DFT-r2SCAN predicts that tetragonal MnIn₃ (space group P4₂/mnm, no. 136) has a largest site-resolved magnetic moment of 3.44 Bohr magnetons, a magnetic polarization J of 0.00 T, an absolute spin polarisation at the Fermi level of 0.00 % and an E(lowest non-FM order) − E(FM) of -216.7 meV per magnetic atom. DFT (LDA) gives CuAu-I-type MnPd an energy lowering from the most stable collinear to a non-collinear spin structure of 0.0 meV per magnetic atom, a frozen-geometry noncollinear (NCL) energy gain of 0.0 meV per magnetic atom, a noncoplanar energy gain ΔE vs. the lowest collinear or coplanar spin arrangement of 0.0 meV per magnetic atom, an energy gain of the lowest magnetic state found (collinear or noncollinear) over the trial's own order of 0.0 meV per magnetic atom, a net magnetization per magnetic atom after relaxation of the spin directions of 0.00 Bohr magnetons and a net magnetization after relaxing the spin orientations of 0.00 T. DFT-r2SCAN predicts that orthorhombic Co₆Al₅Si (space group Cmmm, no. 65) has a bulk modulus K of 193 GPa. DFT-r2SCAN predicts that tetragonal Ti₅Zn₂Ga (space group I4/mmm, no. 139) has a heat of formation of -0.29 eV atom⁻¹. DFT-r2SCAN gives orthorhombic Ti₃GaN (space group Cmcm, no. 63) a crystal density of 5.58 g/cm³, an energy above the convex hull of competing phases of -64 meV atom⁻¹, an atomization energy per atom of 5.51 eV atom⁻¹ and a N(E_F) of 0.56 per eV per atom. DFT-r2SCAN gives the (100) cubic AgAl₅S₈ surface (space group F4̄3m, no. 216) a specific surface energy of 0.42 J m⁻². r2SCAN+rVV10 predicts that rhombohedral LiPF₆ (space group R3̄, no. 148) has a crystal density of 3.09 g/cm³, an energy above the convex hull of competing phases of -80 meV atom⁻¹ and an atomization energy per atom of 4.31 eV atom⁻¹. Experimentally, it has a density of 2.84 g/cm³. DFT-HSE06 predicts that orthorhombic Ca₃GaAs₃ (space group Pnma, no. 62) has a calculated smallest direct band-gap energy E_g,dir of 1.00 eV. r2SCAN+rVV10 gives BiInTe (space group P21/m) a net magnetization of 0.00 μB/atom. optB86b-vdW predicts that Bi2GeTe4 (space group R-3m) has a crystal density of 7.33 g/cm³ and an energy above the convex hull of competing phases of 4 meV atom⁻¹. Measurements on it find a density of 7.512 g/cm³ (trigonal, X-ray density). r2SCAN+rVV10 predicts that hexagonal Ge2Sb2Te5 (space group P-3m1) has a crystal density of 6.27 g/cm³, an energy above the convex hull of competing phases of 29 meV atom⁻¹, an atomization energy per atom of 2.99 eV atom⁻¹ and a N(E_F) of 0.06 per eV per atom. Experiment gives it a density of 6.35 g/cm³ (trigonal, single crystal, X-ray density). r2SCAN+U gives tetragonal Ga₂VO₄ (space group P4₁22, no. 91) a modulus of elasticity in shear of 83 GPa and a Young's modulus of elasticity of 220 GPa. r2SCAN+U predicts that monoclinic AcVO₄ (space group P2₁/c, no. 14) has a heat of formation of -3.25 eV atom⁻¹. DFT-r2SCAN gives the (101) tetragonal Li₂HgGeSe₄ surface (space group I4̄2m, no. 121) an ionization energy of 5.19 eV. DFT-r2SCAN predicts that tetragonal Sc₂Au₂Sn (space group P4/mbm, no. 127) has a net magnetization of 0.00 μB/atom. DFT-r2SCAN predicts that LiScO2 (space group R-3m) has a heat of formation of -3.20 eV atom⁻¹. DFT-r2SCAN predicts that the (001) orthorhombic CaTi₂SnO₆ surface (space group Amm2, no. 38) (remark: may be polar) has a specific surface energy of 1.07 J m⁻². r2SCAN+rVV10 predicts that the (101) surface of PbNdO (space group P4/nmm) has a specific surface energy of 0.94 J m⁻². derived from r2SCAN and from diffusion Monte Carlo on cohesion (with LDA's fixed nodes) gives hexagonal Sc₂O₂Se (space group P6₃/mmc, no. 194) a DMC atomization energy per unit volume of 0.443 eV/Å³. diffusion Monte Carlo on cohesion (with LDA's fixed nodes) gives monoclinic Li₆NBr₃ (space group P2₁/c, no. 14) an E_coh (DMC) of 3.12 eV atom⁻¹. DFT-r2SCAN gives triclinic ErPSe₄ (space group P1̄, no. 2) a heat of formation of -0.98 eV atom⁻¹. r2SCAN with independent particles and HSE06's gap predicts that orthorhombic CaAl₂Se₂S₂ (space group Cccm, no. 66) (gap: HSE06, wavelength: 589, thickness: 500) has a spread of the absorption onset energy E_onset between polarisations of 0.27 eV, an α at λ = 589 nm of 0.00 per μm, a maximum theoretical power conversion efficiency (PCE) of a solar absorber layer 500 nm thick of 0.0 %, an ε_∞ (IPA) of 4.96 and an Abbe number of 21.2. DFT-r2SCAN gives the (032) monoclinic ZnBeSi₂N₄ surface (space group Pc, no. 7) (remark: may be polar) a specific surface energy of 2.49 J m⁻². DFT-r2SCAN predicts that the (112̄) monoclinic Na₃PdIn₃O₈ surface (space group C2/m, no. 12) has a specific surface energy of 0.92 J m⁻².